DFT results

An N atom (in C4H12InN2; bonded to 2 C and In) of the adsorbed product of the step O-H* + In(NMe2)3 → O-In(NMe2)2* + HNMe2 on hydroxyl-covered wurtzite-type ZnO(0001) bearing 5.6 bridge-bonded OH groups per square nanometer (coverage 0.92 per nm²) was studied in r²SCAN on r²SCAN+rVV10 geometries (remark: the slab has an unscreened polarization field; the product may have lower forms), where its N Bader charge (ground state) equals -1.23 e, its Bader charge on core-ionised N, counting the hole's positive charge equals -1.18 e and its Bader electrons gained by the adsorbate upon core-hole creation (overestimates the charge transfer) equals 0.24.
Within HSE06, Fe on Ga's site next to Zn on Ga's site in beta-Ga2O3 (space group C2/m) (charge +2, spin 3, on the Ga site with 4 O at a mean 1.84 Å and the Ga site with 6 O at a mean 2.00 Å, about C1 symmetry, nucleus: O with 2 Ga at 1.82 to 1.96 Å and 1 Fe at 1.98 Å, 1.98 Å from the atom with the most spin) (remark: the ground state is unsure) is found to have a ¹⁷O A-tensor eigenvalue of smallest magnitude of -10.1 MHz, a principal component of A(¹⁷O) with the second-largest magnitude of -12.6 MHz, a principal component of A(¹⁷O) with the largest absolute value of -18.8 MHz and a core correction A_1c to the ¹⁷O Fermi-contact hyperfine coupling of 3.69 MHz.
Within RPBE-D3//r²SCAN+rVV10, CH4 adsorbed on bare α-Al2O3(1-102) (coverage 0.82 per nm², intact) is found to have an E_slab+ads − E_slab − E_ads,free of -0.25 eV.
The band of the bend of SiH bonded to four Mo (the higher in wavenumber of 2 such; one mode per cell) at the reacting site after the step SiH2Cl* → SiH2* + Cl* (earlier: SiH2Cl2 dissociates at its bond to Cl) on bare Mo(110) surface (1.1 nm² cell) was studied in r²SCAN+rVV10 (remark: not checked against measurements; the product may have lower forms), where its IR intensity per cell with the field normal to the surface equals 3.5 km/mol.
Within RPBE//rev-vdW-DF2, the surface reaction CH2CCH2(ads) + O(ads) → CH2CCH(ads) + OH(ads) on Pt(111) (remark: not checked against measurements) is found to have a reaction energy with each species adsorbed separately of 0.00 eV.
Within HSE06 on r²SCAN geometries, a Ga atom (bonded to 4 O; 2.46 Å from the defect) at two interstitial H from a split H2 (charge 0; as one H on metal and a hydroxyl; the metals nearest to either H are Zn at 1.6 Å, Ga at 2.5 Å, Zn at 2.5 Å, Ga at 3.2 Å and In at 3.7 Å) in amorphous InGaZnO4 of low density (4.75 g/cm³) (remark: such values missed their lab check; a learned potential made the glass) is found to have a ⁷¹Ga quadrupolar coupling constant C_Q of 20.4 MHz.
An ordered monolayer of the thiol C10H5F17S (R-SH → RS* + H*, R = 1H,1H,2H,2H-perfluorodecyl, H* on a surface anion) on bare rutile GeO2(110) (2.24 molecules per nm², 2 per cell) was studied in r²SCAN+rVV10 on rev-vdW-DF2 geometries (remark: not checked against measurements; sensitive to the slab's thickness), where its monolayer formation energy per molecule from the uncoated substrate and the vapor (negative values favorable) equals -2.47 eV.
A C atom (bonded to 3 H and N; one of 4 alike) of intact adsorbed Mo(NtBu)2(NMe2)2 on pristine Cu(111) (coverage 0.67 per nm²) was studied in RPBE ΔSCF on r²SCAN+rVV10 geometries (remark: its lab check passed, but had no case like this), where its C 1s binding energy (referenced to the Fermi level, calibrated to one measured line) equals 285.50 eV.
Within rev-vdW-DF2, the band of the bend of CH bonded to two C and Ru (mixed with the Si-O stretch of OH bonded to Ru and Si; the 5th highest in wavenumber of 5 such; 7 modes per cell) at the reacting site before the step O-Ru(C5H5)* + HCOOH → O-Ru(O2CH)* + CpH (earlier: RuCp2 binds at O-H and loses Cp as CpH) on α-cristobalite SiO2(101) surface with 4.9 single silanol groups per nm² (1.6 nm² cell) (remark: not checked against measurements) is found to have an IR intensity per cell with the field normal to the surface of 76 km/mol.
Te on C's site in B4C (space group Cm) (on the 2a site with 6 B neighbours at a mean 1.74 Å) was studied in r²SCAN with HSE06 band edges (remark: an unsure finite-size correction; the host's gap may be too narrow), where its (+2/0) thermodynamic transition level above the valence band edge equals 2.17 eV and its (+2/0) thermodynamic transition level below the conduction band edge equals 1.63 eV.
Within r²SCAN+rVV10//rev-vdW-DF2, the reaction Si2H6* → 2 SiH3* on Rh(111) precovered with 2.5 Me-amd per nm² (1.57 nm² cell, Me-amd: N,N'-dimethylacetamidinate) (remark: not checked against measurements; it may split as it lands; a bond is so stretched that an adsorbate may be little more than its pieces; the slab's lower magnetic state isn't used) is found to have a reaction energy with each species adsorbed separately of -5.26 eV.
A surface O atom (bonded to H and Ti, and to In of the adsorbate; donating an H bond to O; 0.1 Å below the adsorbate-free surface's top heavy atom) beside intact adsorbed InMe3 on hydroxylated anatase TiO2(001) slab with 4.7 terminally bound OH per nm² of surface (coverage 0.78 per nm²) was studied in r²SCAN on r²SCAN+rVV10 geometries (remark: the real surface's full reconstruction is left out), where its O Bader charge (ground state) equals -1.25 e and its Bader charge on core-ionised O, counting the hole's positive charge equals -0.80 e.
The Al–Ta complex (Al_Hf–Ta_Hf) in monoclinic HfO2 (space group P2_1/c) (in its lowest form at each charge) was studied in DD-r²SCAN (remark: the pair may not be bound; not checked against measurements), where its relaxation volume ΔV_rel of the -2 charge state, Fermi energy at the valence band edge equals 0.3 Å3 and its defect relaxation volume in charge state -2 at E_F = E_CBM equals -2.2 Å3.
Within RPBE on r²SCAN geometries, vacancy-mediated migration of Hf in PtAl2 (space group Fm-3m) (on Al's site, paired with a vacancy of Al, rich limits set by the pure elements or spontaneous vacancies, ignoring other compounds) (remark: the same calculation in r2SCAN missed its lab check; diffusion in real samples may be far faster) is found to have an activation energy of diffusion with equilibrium vacancies, Pt-rich of 1.59 eV and an activation energy of diffusion with equilibrium vacancies, Al-rich of 2.91 eV.
Within r2SCAN, a Ga atom (bonded to 4 O; 3.25 Å from the defect) at an O vacancy with one H 3.0 Å away (charge -1; as H on metal; the missing O was bonded to 2 Ga and 1 Zn; the metals nearest to the vacant site are Zn at 1.8 Å, In at 2.0 Å, In at 2.5 Å, Ga at 3.3 Å and Ga at 3.5 Å) in amorphous oxide with a metal composition of In:Ga:Zn = 2:3:1 (remark: not checked against measurements; a learned potential made the glass; metals trap two of the electrons, and in HSE06 such forms are almost never as stable as charge +1; includes a lasting rearrangement of the glass; without the cell's charged background, about 0.2 eV higher per unit of positive charge; with the core hole its sign may differ) is found to have an initial-state ΔBE(Ga 1s) vs. the Ga mean in the defect-free film of 0.46 eV and an initial-state Ga 1s core-level binding energy shift relative to the same atom in the defect-free structure of -0.07 eV.
A Zn-on-B substitution in cubic BN (space group No. 216) (net spin 1 μB at charge 0 and 0 μB at charge -1) was studied in HISS (remark: from an extrapolated curve; such barriers missed their lab check, and real ones can be far lower), where its classical barrier for hole capture at charge state -1 (configuration-coordinate diagram) equals 0.26 eV.